DFT results

According to HSE06, Rb<sub>4</sub>H<sub>2</sub>O<sub>2</sub>BrCl (Pm, no. 6) has an alloy formation enthalpy from the P21/m parent compounds Rb<sub>2</sub>HOBr and Rb<sub>2</sub>HOCl of 1.847 meV/atom.